Crystal  Symmetry  Functional  Result
Ti3Ga2Al3  Pmmm  DFT (r2SCAN)  states at the Fermi level per eV per atom of its element (Ti 3d) 0.90; states at the Fermi level per eV per atom of its element (Ga 4s) 0.009; states at the Fermi level per eV per atom of its element (Ga 4p) 0.11; states at the Fermi level per eV per atom of its element (Al 3p) 0.13
Ca2La2Rh3  R-3m, no. 166  DFT (r2SCAN)  bulk modulus 60 GPa
CuC10N3H9Cl2  C2, no. 5  r2SCAN+rVV10  electrons per atom (filled shells, H 1s) 0.7; band centre from the valence band top (filled shells, H 1s) -6.26 eV; electrons per atom (filled shells, Cl 3p) 5.6; band centre from the valence band top (filled shells, Cl 3p) -1.75 eV
ZnRuSbO6  P4_2nm, no. 102  DFT (r2SCAN)  distance to the next valence band of its spin 0.01 eV